Computed values

Within r2SCAN+rVV10, Zr4S2Se5Te (P3m1) is found to have an electronic density of states near the Fermi level (within about 0.4 eV) of 0.198 states/eV per atom. vaesite (NiS2) was studied in r2SCAN+SOC, where its electronic density of states near the Fermi level (within about 0.4 eV) equals 0.721 states/eV per atom. VCu3 intermetallic (I4/mmm) was studied in PBEsol, where its electronic density of states near the Fermi level (within about 0.4 eV) equals 0.651 states/eV per atom and its highest Γ-point phonon frequency of the simulation cell equals 285.8 1/cm. barium manganese cobalt antimonide (Ba2MnCo3Sb4) (C222) was studied in SCAN+rVV10, where its electronic density of states near the Fermi level (within about 0.4 eV) equals 0.561 states/eV per atom, its spin polarization near the Fermi level equals -15.41 % and its largest local spin magnetic moment μ_spin equals 3.746 Bohr magnetons.